First-principles data

r2SCAN+rVV10 run on MgCl2(10-14), reaction Mg(tfac)* + Cl* → Mg vacancy + MgCl(tfac)(g) (tfac = trifluoroacetylacetonate) at a top Mg atom (originally bonded to 5 Cl), 1.56 nm² cell (remark: not checked against measurements) finished: desorption energy (E_des) of the etch product = 2.83 eV